First-principles data

Boltzmann equation in r2SCAN+U, with W's mass set to 58.7 run on wolframite NiWO₄, temperature: 300, mass of: W, mass: 58.7 finished: mean width of the phonons, as a share of their frequency, at 300 K by the Boltzmann equation in r2SCAN+U, with one element's mass changed = 1.47 %, share of the lattice thermal conductivity that is tunnelling between modes at 300 K by the Boltzmann equation in r2SCAN+U, with one element's mass changed = 3.27 %, share of the heat-carrying phonons' scattering that is by four-phonon collisions at 300 K by the Boltzmann equation in r2SCAN+U, with one element's mass changed = 4.0 %, free path beyond which half of the heat is carried at 300 K by the Boltzmann equation in r2SCAN+U, with one element's mass changed = 27.2 nm